Experimentally, TlGaTe2 (I4/mcm) has a band gap of 1.2 eV (indirect).
Task: estimate the HSE06@PBE result for TlGaTe2 in I4/mcm.
Answer: computed band gap 0.54 eV

Q: What does PBEsol give for CdZnSi in P-6m2 (at 4 GPa)?
A: The computed band gap is 0.00 eV.

Q: What does PET-OMAD-S (machine-learned potential) give for TiWCN in R3m (remark: without LO-TO splitting)?
A: The top optical phonon is 718 cm-1.

Task: estimate the PBE result for monoclinic Cd2HgF6 (cadmium mercury fluoride) in C2/m (remark: doubtful: it includes the strain energy of another functional's geometry).
Answer: energy of formation -1.89 eV/atom